How well do first-principles methods describe Rb3FeF6 (Fm-3m)?

Lattice constant a
- calculated, PBE+U: 9.243 Å
- lab: 8.88 Å (cubic)